DFT results

formula  space group  case  theory  result
LaTaO4  C2/c  (010) surface plane, against: GaN  DFT (r2SCAN)  semilocal IP 7.15 eV; electron affinity χ from a semilocal functional 2.52 eV
Ni11CuSn2Te4  P4mm  -  DFT-PBEsol  density 8.96 g/cm3; decomposition energy (negative if stable) 20 meV per atom; electronic density of states at the Fermi level N(EF) 0.65 per eV per atom